First-principles data

YSi on CdTe(001) by r2SCAN with HSE06 band edges (remark: this method failed a lab check: a barrier's change between two contacts on one III–V crystal; this method failed a lab check: a barrier's change between two nitrides or other such compounds on Si or Ge) → Ec − EF at the interface 0.27 eV, EF − Ev at the interface 0.97 eV